Computed values

We ran r²SCAN+rVV10 on Ca₆Te₅ [C2/m, #12] (at T = 300 K) and found that its median free path (heat carriers) is 49 nm, its median speed (heat carriers) is 1.9 km/s and its median lifetime (heat carriers) is 21 ps.

We ran r²SCAN+U on KFe(SO₄)₂·H₂O [P2₁/m, #11] and found that its highest phonon frequency is 3588 cm-1, its highest longitudinal phonon frequency at gamma is 3576 cm-1, its mean phonon frequency is 635 cm-1, its Debye temperature of the mean phonon frequency is 1218 K, its widest phonon gap is 1914 cm-1 and its zero point energy is 118.0 meV/atom.